In2Cd3MgCa6 in I4mm, on the lattice of Ca6MgCd3Al2 | HSE | calculated band gap 0.00 eV
ZrScMg in P4/nmm | LDA | density of states within about 0.2 eV of the Fermi level 0.935 states/eV per atom
Zn3MgO4 in P-43m | MACE-MPA-0 (machine-learned potential) (remark: without LO-TO splitting) | top optical phonon 499 cm⁻¹
SnAl2Se in I-42d | HSE12s | calculated band gap 1.61 eV